| Compound | Space group | Method | Average unscreened plasma frequency [eV] |
|---|---|---|---|
| AlSc2B2 | Cmmm, #65 | r2SCAN, from the Fermi surface | 3.91 |